First-principles data

Formula; Symmetry; Theory; Remark; Highest zone-center phonon [cm-1]
AuAsTe; P-1; DFT (PBEsol); without LO-TO splitting; 203
Hf4Zr3Ti; Pmn21; DFT (PBEsol); without LO-TO splitting; 211